DD-PBE0 on HSE06 geometries predicts that Ba on Hf's site next to a vacancy of O in monoclinic HfO2 [P21/c] (charge -1, spin 1/2, on the O site with 3 Hf at a mean 2.08 Å, about C1 symmetry, nucleus: Hf with 7 O at 2.03 to 2.26 Å, 3.5 Å from the atom with the most spin) (remark: hardly checked against measurements for such a metal; the orbital term is left out, and may be large; the isotropic part lacks core polarization) has an isotropic hyperfine coupling constant of ¹⁷⁷Hf of 18.3 MHz and a ¹⁷⁷Hf dipolar HFC A_dip (A∥ = A_iso + 2A_dip) of 0.75 MHz.

HSE06 predicts that C on O's site next to La on Zr's site in HfZrO4 [Pc] (polar orthorhombic phase, Hf and Zr in alternate (001) planes, charge 0, spin 1/2, on the O site with 1 Hf and 2 Zr at a mean 2.11 Å, about C1 symmetry, nucleus: Hf with 6 O at 1.99 to 2.28 Å and 1 C at 2.16 Å, 2.16 Å from the atom with the most spin) (remark: the isotropic part lacks core polarization) has an isotropic hyperfine coupling constant of ¹⁷⁷Hf of -12.8 MHz and a ¹⁷⁷Hf dipolar HFC A_dip (A∥ = A_iso + 2A_dip) of 0.57 MHz.

DD-PBE0 on HSE06 geometries predicts that the La-vacancy pair (La_{Hf}–V_{O}) in hafnon (hafnium orthosilicate) (charge 0, spin 1/2, about Cs symmetry, nucleus: Hf with 8 O at 2.09 to 2.27 Å, 3.62 Å from the atom with the most spin) (remark: this charge is never the stable one; the isotropic part lacks core polarization) has an isotropic hyperfine coupling constant of ¹⁷⁷Hf of 24.7 MHz and a ¹⁷⁷Hf dipolar HFC A_dip (A∥ = A_iso + 2A_dip) of 2.08 MHz.

r2SCAN on HSE06 geometries predicts that Hf on Al's site next to a vacancy of N in wurtzite AlN [P63mc] (charge +1, spin 1/2, about Cs symmetry, nucleus: Hf with 4 N at 2.04 to 2.88 Å, part of the defect and with the most spin) (remark: hardly checked against measurements for such a metal; the orbital term is left out, and may be large; the isotropic part lacks core polarization) has an isotropic hyperfine coupling constant of ¹⁷⁷Hf of 47.2 MHz and a ¹⁷⁷Hf dipolar HFC A_dip (A∥ = A_iso + 2A_dip) of 26.2 MHz.